Calculated properties

Crystal & Symmetry & Case & Method & Result \\
\hline
YAu2Al & P63/mmc, no. 194 & - & r²SCAN & mean Bader atomic volume of yttrium 14.9 Å^3; mean Bader atomic volume of gold 27.3 Å^3; mean Bader atomic volume of aluminum 10.7 Å^3 \\
Ag2CdIn2 & C2/m, no. 12 & - & r²SCAN & D(EF) 0.23 per eV per atom \\
Zn2Fe(PO4)2 & P-1, no. 2 & - & r2SCAN+U shifted to the HSE06 gap & direct optical absorption onset E_onset at 1 μm⁻¹ 5.81 eV; calculated absorption onset energy minus bandgap 2.19 eV; direct optical absorption onset E_onset at 10 μm⁻¹ 6.61 eV; direct-transition absorption coefficient α(589 nm) 0.00 per μm; ideal PCE at 0.5 μm absorber thickness (direct transitions only) 0.0 % \\
CaZr4Pd5 & P4/mmm, no. 123 & - & r²SCAN & formation energy from the elements -0.62 eV atom⁻¹ \\
CuAl5 & P4/mmm, no. 123 & - & r²SCAN & CIELAB lightness 93; color coordinate a* -2; CIELAB yellow-blue coordinate b* -2; CIELAB chroma C* 3 \\
CrV5O12 & C2, no. 5 & - & r2SCAN+U & Cr 3d PDOS per atom integrated over occupied states 4.0; chromium 3d band centre (filled states only, valence band top at zero) -3.05 eV; V 3d PDOS per atom integrated over occupied states 3.0; vanadium 3d band centre (filled states only, valence band top at zero) -4.00 eV; O 2p PDOS per atom integrated over occupied states 4.8; oxygen 2p band centre (filled states only, valence band top at zero) -4.13 eV \\
LaPd2H3 & Cc, no. 9 & - & r²SCAN & lanthanum electric field gradient (Vzz) -10.3 ×10²¹ V/m²; asymmetry parameter of the electric field gradient at La 0.93; magnitude of the La quadrupole coupling constant 51.2 MHz; frequency of the uppermost La NQR line 9.96 MHz \\
Rh6In2N & Fm-3m, no. 225 & - & r²SCAN & bare Drude plasma energy 4.03 eV; lowest plasmon energy ħω_pl 21.01 eV; Q_LSP (−ε′/ε″) at 633 nm 0.32; solar energy absorption of an opaque layer 39 %; daylight transmittance of a 10 nm film 24 %; average interband contribution to Im(ε) in the 800–2500 nm range 45 \\
V4OF11 & P1, no. 1 & - & r2SCAN+U & formation energy from the elements -3.12 eV atom⁻¹ \\
BaMg2AgAu4 & R-3m & - & r²SCAN & 11 component of the elastic stiffness tensor in Voigt notation 94.8 GPa; 12 component of the elastic stiffness tensor in Voigt notation 54.8 GPa; 13 component of the elastic stiffness tensor in Voigt notation 38.3 GPa; 33 component of the elastic stiffness tensor in Voigt notation 91.5 GPa; 44 component of the elastic stiffness tensor in Voigt notation 19.9 GPa; 14 component of the elastic stiffness tensor in Voigt notation -12.9 GPa \\
La3PtSi3 & C2/m & - & r²SCAN & calculated band gap with SOC 0.00 eV \\
CdFeI4 & I-4 & - & r2SCAN+U+rVV10 & magnitude of the I quadrupole coupling constant 546 MHz; frequency of the uppermost I NQR line 151 MHz \\
La3Rh4Sb4 & Immm, no. 71 & antimony-121 Mössbauer spectra & r²SCAN & mean IS (vs. InSb) 1.76 mm/s \\
ordered Hf0.5Ti1.5Rh & P4mm, no. 99 & - & r²SCAN & average interband contribution to Im(ε) in the 800–2500 nm range 45 \\
CuNiO2 & P63/mmc, no. 194 & - & r2SCAN+U & net magnetization 0.28 T; spin polarization P at the Fermi energy 100 % \\
EuPd2P2 & I4/mmm, no. 139 & - & r²SCAN & bare Drude plasma energy 3.73 eV; lowest plasmon energy ħω_pl 15.89 eV; solar energy absorption of an opaque layer 50 %; daylight transmittance of a 10 nm film 36 %; average interband contribution to Im(ε) in the 800–2500 nm range 24 \\